First-principles data

Within binary-encounter-Bethe (BEB) theory on Hartree-Fock orbitals with an ωB97M-V threshold, gaseous PF5 (name: phosphorus pentafluoride) (remark: not checked against measurements; its ionization threshold is unsure) is found to have a Maxwellian electron-impact ionization rate coefficient at T$_e$ = 2 eV of 6.2e-18 m³/s, a Maxwellian electron-impact ionization rate coefficient at T$_e$ = 3 eV of 1.3e-16 m³/s, a Maxwellian electron-impact ionization rate coefficient at T$_e$ = 5 eV of 2e-15 m³/s and a Maxwellian electron-impact ionization rate coefficient at T$_e$ = 10 eV of 2.1e-14 m³/s.